HSE06-D3(BJ)//r2SCAN+rVV10 with a ωB97M-V cluster correction gives the etch step (*Si)2SiCl2 + H2O(g) → (*Si)SiCl2(OH) + *SiH (H2O breaking the Si-Si back bond; once the site has reacted with 1 Cl2) on Si(100)-(2×1), with one Cl on each dimer atom (1.18 nm² cell) (remark: not checked against measurements; includes the strain of a crowded layer) an energy of adsorption before reaction (negative = favourable) of -0.14 eV and a reaction energy ΔEr (product relative to isolated reactants) of -1.66 eV.
r2SCAN+rVV10 predicts that the reaction O-HfCl(OH)2* + H2O → O-Hf(OH)3* + HCl (co-reactant's ligand exchange; following O-H* + HfCl4 → O-HfCl3* + HCl and then O-HfCl3* + H2O → O-HfCl2(OH)* + HCl and then O-HfCl2(OH)* + H2O → O-HfCl(OH)2* + HCl; the grafted Hf is bonded to one O and one OH of the surface) on α-cristobalite SiO2(101) with 4.9 single Si-OH groups per nm² (1.63 nm² cell) (remark: not checked against measurements) has a ΔE_ads before reaction (negative if bound) of -0.82 eV, an energy of reaction between isolated reactants and isolated products of 0.39 eV, a reaction energy from separated reactants to adsorbed products, before desorption of -0.02 eV and a desorption energy of the volatile product of 0.41 eV.